{"compound": "iPrOH adsorbed on bare α-quartz SiO2(0001), closed by siloxane bridges", "system": "coverage 0.70 per nm², intact", "method": "r²SCAN+rVV10", "closest nonbonded contact between adsorbate H and surface O [angstrom]": 2.34}